Simulation summary

DFT-r2SCAN run on GdAgW₂O₈ [C2/m] finished: E_f = -2.5 eV/atom
DFT-r2SCAN run on Ni₆Cu₅As [Immm] finished: E_f = 0.0 eV/atom
r2SCAN+U run on Ba3Fe2InO8 [P-3m1] finished: E_f = -2.3 eV/atom
DFT-r2SCAN run on Pa₄NpO₁₀ [R3̄m] finished: E_f = -3.8 eV/atom
r2SCAN+rVV10 run on Cs₃ScO₃ [P2₁/c] finished: E_f = -2.3 eV/atom
DFT-r2SCAN run on CaNiAl₄ [Cmcm] finished: E_f = -0.4 eV/atom
DFT-r2SCAN run on Sr₂Rh₃PtGe₄ [P4̄m2] finished: E_f = -0.8 eV/atom
DFT-r2SCAN run on SmRh4B4 [P42/nmc] finished: E_f = -0.6 eV/atom
DFT-r2SCAN run on YSc₅S₆ [C2/m] finished: E_f = -2.1 eV/atom
r2SCAN+U run on SrUCl₆ [R3̄] finished: E_f = -2.4 eV/atom
DFT-r2SCAN run on Ag3Cu2Se4 [P-1] finished: E_f = -0.1 eV/atom
r2SCAN+U run on Li₄FeAsO₆ [C2] finished: E_f = -2.0 eV/atom